Computed values

We ran r2SCAN+rVV10 on tetragonal PtZn$_{3}$ (I4/mmm) and found that its E$_{form}$ is -0.44 eV per atom.

When trigonal MnInReO$_{7}$ (P$\bar{3}$) is calculated with r2SCAN+U+rVV10, the E$_{form}$ is -1.84 eV per atom.

We ran r2SCAN meta-GGA on monoclinic Ba$_{4}$Ta$_{2}$S$_{9}$ (P2/c) and found that its E$_{form}$ is -1.91 eV per atom.

When orthorhombic Cu$_{5}$MnSe$_{4}$ (Imma) is calculated with r2SCAN meta-GGA, the E$_{form}$ is -0.30 eV per atom.

When monoclinic LiAgSiS$_{3}$ (P2$_{1}$/c) is calculated with r2SCAN+rVV10, the E$_{form}$ is -0.79 eV per atom.

When tetragonal CuAuGa$_{2}$S$_{4}$ (I$\bar{4}$) is calculated with r2SCAN meta-GGA, the E$_{form}$ is -0.57 eV per atom.

When tetragonal BaCaF$_{4}$ (I4$_{1}$/amd) is calculated with r2SCAN+U, the E$_{form}$ is -4.17 eV per atom.

When hexagonal ThGa$_{2}$Si$_{2}$ (P6$_{3}$/mmc) is calculated with r2SCAN meta-GGA, the E$_{form}$ is -0.34 eV per atom.

When cubic CoTe$_{3}$ (Im$\bar{3}$) is calculated with r2SCAN meta-GGA, the E$_{form}$ is 0.00 eV per atom.

We ran r2SCAN+rVV10 on Zn15RhTe16 (I-43m) and found that its E$_{form}$ is -0.47 eV per atom.

We ran r2SCAN meta-GGA on triclinic Hg$_{10}$Zn$_{6}$MoO$_{15}$(BO$_{3}$) (P1) and found that its E$_{form}$ is -0.99 eV per atom.

When Ir16Si31 (I-43m) is calculated with r2SCAN meta-GGA, the E$_{form}$ is -0.52 eV per atom.

When orthorhombic K$_{2}$Cu$_{3}$AlTe$_{4}$ (C222) is calculated with r2SCAN meta-GGA, the E$_{form}$ is -0.60 eV per atom.

We ran r2SCAN+rVV10 on tetragonal PtTe (P4$_{2}$/mmc) and found that its E$_{form}$ is -0.25 eV per atom.

When Cs2B3C13 (P6/mmm) is calculated with r2SCAN meta-GGA, the E$_{form}$ is -0.12 eV per atom.

We ran r2SCAN meta-GGA on tetragonal NaCaSbO$_{4}$ (P4$_{1}$22) and found that its E$_{form}$ is -2.22 eV per atom.

When trigonal AlSi$_{2}$Te (P$\bar{3}$m1) is calculated with r2SCAN+D4, the E$_{form}$ is -0.21 eV per atom.

We ran HSE06+D3 on monoclinic ThSnO$_{4}$ (P2/c) and found that its E$_{form}$ is -2.86 eV per atom.

We ran r2SCAN+rVV10 on monoclinic KGaSe$_{2}$ (C2/c) and found that its E$_{form}$ is -1.13 eV per atom.

We ran r2SCAN+D4 on monoclinic CuAl$_{2}$O$_{3}$(OH) (P2$_{1}$/m) and found that its E$_{form}$ is -2.41 eV per atom.

We ran r2SCAN+rVV10 on orthorhombic Hf$_{3}$Sn$_{2}$S$_{8}$ (Pbam) and found that its E$_{form}$ is -1.39 eV per atom.

We ran r2SCAN+rVV10 on InAlS2 (C2/c) and found that its E$_{form}$ is -0.93 eV per atom.

We ran r2SCAN meta-GGA on orthorhombic Y$_{2}$Hf$_{3}$Ge$_{4}$ (Pnma) and found that its E$_{form}$ is -0.89 eV per atom.

We ran r2SCAN meta-GGA on monoclinic Ni$_{2}$Cu$_{49}$Ge$_{6}$ (C2/m) and found that its E$_{form}$ is 0.00 eV per atom.

When hexagonal TiNb$_{4}$S$_{9}$ (P6$_{3}$/mmc) is calculated with DFT-LDA, the E$_{form}$ is -1.23 eV per atom.

We ran r2SCAN+rVV10 on orthorhombic Th$_{2}$HfO$_{6}$ (Immm) and found that its E$_{form}$ is -4.01 eV per atom.

When alpha-HfMo$_{2}$O$_{8}$ is calculated with r2SCAN meta-GGA, the E$_{form}$ is -2.55 eV per atom.

We ran r2SCAN meta-GGA on Co5Rh16Ge7 (P4/mmm) and found that its E$_{form}$ is -0.30 eV per atom.

When hexagonal Ca$_{2}$HfO$_{4}$ (P$\bar{6}$2m) is calculated with r2SCAN meta-GGA, the E$_{form}$ is -3.50 eV per atom.

When tetragonal Li$_{3}$Ir$_{3}$In$_{2}$ (P$\bar{4}$m2) is calculated with r2SCAN+rVV10, the E$_{form}$ is -0.19 eV per atom.

We ran r2SCAN meta-GGA on rhombohedral KSrLaV$_{2}$O$_{8}$ (R3m) and found that its E$_{form}$ is -3.00 eV per atom.

When orthorhombic Cs$_{15}$NaPd$_{8}$I$_{16}$Cl$_{32}$ (Imm2) is calculated with HSEsol, the E$_{form}$ is -1.22 eV per atom.